{"formula": "pseudomorphic AlAs on GaAs(001)", "case": "mean line of the regular Ga atoms inside the GaAs in a stack", "xc": "PBEsol ΔSCF on HSE06 geometries", "remark": "one small model of the interface", "Ga 2p binding-energy shift from gaseous GaCl3, with the solid referenced to the VBM of GaAs and the gas to the vacuum level [eV]": -9.13}